Simulation summary

Within PBE0-D3(BJ), the gas-phase reaction Mg(OiPr)2 → Mg(OiPr) + OiPr (remark: not checked against measurements) is found to have a BDE at 298 K of 369.9 kJ/mol and a reaction entropy change at 298 K, 1 bar of 166 J/(mol K). Within ωB97M-V//PBE0-D3(BJ), the gas-phase reaction Zr(OMe)3(OtBu) → Zr(OMe)2(OtBu) + OMe (remark: not checked against measurements) is found to have a BDE at 298 K of 465.5 kJ/mol, a Gibbs free energy of reaction at 298 K and 1 bar of 411 kJ/mol, a Gibbs free energy of reaction at 500 K and 1 bar of 371 kJ/mol and a Gibbs free energy of reaction at 700 K and 1 bar of 330 kJ/mol. the gas-phase reaction Ru(CO)4(PF3) → Ru(CO)4 + PF3 was studied in PBE0-D3(BJ) (remark: this method missed its lab check), where its BDE at 298 K equals 149.5 kJ/mol and its reaction entropy change at 298 K, 1 bar equals 167 J/(mol K). Within CCSD(T)//PBE0-D3(BJ), the gas-phase reaction AlMe3(NH2Me) → AlMe3 + MeNH2 is found to have a BDE at 298 K of 112.7 kJ/mol. the gas-phase reaction SiH4 → SiH3 + H was studied in CCSD(T)//PBE0-D3(BJ), where its BDE at 298 K equals 383.6 kJ/mol. the gas-phase reaction HfF3Cl → HfF3 + Cl was studied in ωB97M(2)//PBE0-D3(BJ) (remark: not checked against measurements), where its BDE at 298 K equals 507.7 kJ/mol. Within PBE0-D3(BJ), the gas-phase reaction TiCp2(NEt2)2 → TiCp2(NEt2) + NEt2 (remark: not checked against measurements) is found to have a BDE at 298 K of 147.9 kJ/mol and a reaction entropy change at 298 K, 1 bar of 224 J/(mol K). the gas-phase reaction Zr(NMe2)3(SH) → Zr(NMe2)3 + SH was studied in CCSD(T)//PBE0-D3(BJ) (remark: not checked against measurements), where its BDE at 298 K equals 400.2 kJ/mol.